crystal; space group; functional; result
lithium aluminum chromium oxide (Li3AlCrO5); Pna21; r²SCAN+U; formation energy from the elements -2.51 eV atom⁻¹
CaTa2O6 (calcium metatantalate); Pmc21; r²SCAN; magnetic moment per atom 0.00 μB/atom
PtSn3O3(O2); Pc; r²SCAN+rVV10; formation energy from the elements -0.99 eV atom⁻¹
Mn2HSBr; I4mm; r²SCAN+rVV10; "volumetric mass density 4.01 g/cm³; formation energy with respect to competing phases 165 meV per atom; atomization energy per atom 3.43 eV atom⁻¹"
(NO2)2Zr4(NO3)(PO4)2(OH)F10; P1; GW (G0W0 from HSE06); theoretical VBM–CBM gap 7.66 eV
iron tantalum oxide (Fe5Ta3O15); C2/c; r²SCAN; "maximum local magnetic moment 3.59 μB; magnetisation μ_0M 0.00 T; ferromagnetic stabilization energy relative to the lowest competing magnetic order -337 meV per magnetic atom"
francium telluride (Fr2Te); P63/mmc; AFQMC on the volume (with the RPA's size correction and r²SCAN+rVV10's curve); "B_AFQMC 14 GPa; V_0 (AFQMC) 49.28 Å³ per atom"
CoRu2 intermetallic; R-3m; r²SCAN; theoretical VBM–CBM gap 0.00 eV
Ce2MnSe4; P21; r²SCAN; V/N 26.9 Å³ per atom
perovskite CaTcO3; -; HSE06; magnetic moment per atom 0.00 μB/atom
cobalt zinc germanide (Co2ZnGe); P-6m2; r²SCAN; V/N 12.3 Å³ per atom
hafnium niobium oxide (HfNb2O7); I4mm; r²SCAN+rVV10; formation energy from the elements -2.91 eV atom⁻¹